At the r²SCAN level, β-lanthanum pentaborate shows an electronic contribution to the dielectric constant of 2.99, a phonon contribution to the static permittivity of 5.21, a refraction index of 1.73, a double refraction of 0.030, a reflectivity below the band gap of 0.071 and an optical polarizability of 14.2 Å³ per formula unit.
At the r2SCAN+U and HSE06 level, Cr1 F6 Mo1 (R-3, rhombohedral) shows an electronic contribution to the dielectric constant of 2.63, a phonon contribution to the static permittivity of 2.44, a refraction index of 1.62, a double refraction of 0.034, a reflectivity below the band gap of 0.056 and an optical polarizability of 8.64 Å³ per formula unit.
At the r²SCAN level, F2 O3 Sr2 Ti1 (P4/nmm, tetragonal) shows an electronic contribution to the dielectric constant of 3.40, a phonon contribution to the static permittivity of 14.5, a refraction index of 1.84, a double refraction of 0.148, a reflectivity below the band gap of 0.088 and an optical polarizability of 11.9 Å³ per formula unit.
At the HSE06 level, SiP2O7 (P63/m) shows an electronic contribution to the dielectric constant of 2.47, a refraction index of 1.57, a double refraction of 0.003, a reflectivity below the band gap of 0.049 and an optical polarizability of 9.10 Å³ per formula unit.
At the r²SCAN level, Ruddlesden–Popper LiLaTiO4 shows an electronic contribution to the dielectric constant of 4.57, a phonon contribution to the static permittivity of 20.1, a refraction index of 2.14, a double refraction of 0.078, a reflectivity below the band gap of 0.132 and an optical polarizability of 11.1 Å³ per formula unit.
At the HSE06 level, Ag2 Ca3 F8 (P2/m, monoclinic) shows an electronic contribution to the dielectric constant of 2.05, a refraction index of 1.43, a double refraction of 0.024, a reflectivity below the band gap of 0.031 and an optical polarizability of 14.5 Å³ per formula unit.
According to r²SCAN, zinc orthosilicate phase IV has an electronic contribution to the dielectric constant of 3.19, a phonon contribution to the static permittivity of 4.89, a refraction index of 1.79, a double refraction of 0.027, a reflectivity below the band gap of 0.080 and an optical polarizability of 8.12 Å³ per formula unit. When Zn2SiO4 (rhombohedral, R-3) is measured, the size of the birefringence is 0.02. When Zn2SiO4 (willemite, R-3) is measured, the refractive index is 1.691 (at 589 nm).
At the HSE06 level, La1 Mg3 Sb3 (R-3, rhombohedral) shows an electronic contribution to the dielectric constant of 10.6, a refraction index of 3.25, a double refraction of 0.195, a reflectivity below the band gap of 0.280 and an optical polarizability of 39.2 Å³ per formula unit.
According to HSE06, rock-salt potassium bromide has an electronic contribution to the dielectric constant of 2.45, a refraction index of 1.57, a double refraction of 0.000, a reflectivity below the band gap of 0.049 and an optical polarizability of 5.45 Å³ per formula unit. As measured, it has an electronic permittivity of 2.33 (NaCl type) and a refractive index of 1.5 (at 2500 nm).
At the HSE06 level, Ca1 O4 V2 (P21/m, monoclinic) shows an electronic contribution to the dielectric constant of 4.17, a refraction index of 2.04, a double refraction of 0.342, a reflectivity below the band gap of 0.117 and an optical polarizability of 10.3 Å³ per formula unit.
At the HSE06 level, K2TiF5 (Pnma) shows an electronic contribution to the dielectric constant of 2.09, a refraction index of 1.45, a double refraction of 0.011, a reflectivity below the band gap of 0.033 and an optical polarizability of 7.72 Å³ per formula unit.
According to r²SCAN, K2PdH4 (I4/mmm) has an electronic contribution to the dielectric constant of 2.74, a phonon contribution to the static permittivity of 2.77, a refraction index of 1.66, a double refraction of 0.055, a reflectivity below the band gap of 0.061 and an optical polarizability of 11.4 Å³ per formula unit.
According to HSE06, O5 Se1 W1 (Cc, monoclinic) has an electronic contribution to the dielectric constant of 4.10, a refraction index of 2.02, a double refraction of 0.283, a reflectivity below the band gap of 0.115 and an optical polarizability of 11.8 Å³ per formula unit.
According to r²SCAN, CuNbO3 (R-3c) (remark: has imaginary modes) has an electronic contribution to the dielectric constant of 12.0, a refraction index of 3.47, a double refraction of 0.051, a reflectivity below the band gap of 0.305, an optical polarizability of 10.3 Å³ per formula unit and a highest longitudinal-optic (LO) polar mode frequency of 662 cm⁻¹.
At the HSE06 level, lithium cobalt arsenate (Pnma, orthorhombic) shows an electronic contribution to the dielectric constant of 3.21, a refraction index of 1.79, a double refraction of 0.013, a reflectivity below the band gap of 0.081 and an optical polarizability of 7.75 Å³ per formula unit.
At the r2SCAN and r2SCAN+rVV10 level, antimony(III) selenide (C2/m, monoclinic) shows an electronic contribution to the dielectric constant of 17.7, a phonon contribution to the static permittivity of 57.9, a refraction index of 4.21, a double refraction of 0.910, a reflectivity below the band gap of 0.380 and an optical polarizability of 28.1 Å³ per formula unit. When Sb2Se3 (Pnma) is measured, the electronic permittivity is 13.7 (in the basal plane) and the refractive index is 5.132 (at 633 nm, crystalline state, ellipsometry).